Simulation summary

Zr4AsTe5 (space group C2/m)
functional: the Boltzmann equation for a metal (r²SCAN, scaled by Ziman's formula, with PBEsol's spin-orbit correction)
electrical resistivity due to phonon scattering at 77 K in the Ziman approximation, using r2SCAN with any correction for spin-orbit interaction: 35.91 uOhm cm